Computed values

Q: What does rev-vdW-DF2 give for Ba3Sr2Ti5O15 (C2/m, #12)?
A: The volume is 12.4 A^3/atom.